B3LYP-D4/C-PCM predicts that the aqueous cleavage of the Si-O bond of Si(OH)3-OSi(OH)3 (a cluster model of SiO2) by water (6 further explicit waters, in pure water, associative path) (remark: this method missed its lab check) has a Gibbs energy change at 25 °C on going from the structure at the foot of the ωB97M-V barrier to the one at its top of 93.7 kJ/mol.
LAK on r²SCAN geometries gives a Zn atom (bonded to 4 O; 3.93 Å from the defect) (the higher in coupling of 2 such) at an O vacancy holding one H (charge +1; as H on metal; the missing O was bonded to 1 Ga and 3 Zn; nearest metals Zn at 1.7 Å, Zn at 2.1 Å, Zn at 2.2 Å, Ga at 3.0 Å and Zn at 3.4 Å) in gallium zinc oxide (amorphous, 1 Ga per 5 Zn) (remark: such values missed their lab check; a learned potential made the glass) a nuclear quadrupole coupling constant C_Q of ⁶⁷Zn of 18.9 MHz.